crystal & space group & case & method & CBM effective mass [m0] \\
\hline
ordered Cd0.5Hg0.25Zn0.25Te & Cm & +3% shear deformation between [001] and [010] & WC & 0.04 \\
LiCd2GaS4 & I-4 & under biaxial strain of +4.5% in the (001) plane, other dimensions fixed & GLLB-SC & 0.24 \\